Task: estimate the r²SCAN, from the optical spectrum result for InCdMgLi in F-43m, no. 216.
Answer: Drude plasma energy ħω_p 7.65 eV